Compound & Space group & Functional & Remark & Mixing enthalpy with respect to R3m Cd$_2$Hg$_3$S$_2$Te$_3$ and R3m Zn$_2$Hg$_3$S$_2$Te$_3$ [meV atom⁻¹] \\
\hline
Zn3CdHg6S4Te6 & Pm & SG4 & doubtful: the cell and its end members may not have kept one structure & 10.34 \\